Computed values

Q: What does PBEsol give for Pt4GeSi3 [Pm] (+1% uniaxial strain along [100])?
A: The longest center-to-vertex distance in the Ge coordination polyhedron is 2.921 Å and the mean transverse normal strain is -0.336 %.

Q: What does PBEsol give for Ge5Se7Sn2 [No. 12] (-3% uniaxial strain parallel to [001])?
A: The longest center-to-vertex distance in the Ge coordination polyhedron is 2.877 Å and the mean transverse normal strain is 0.948 %.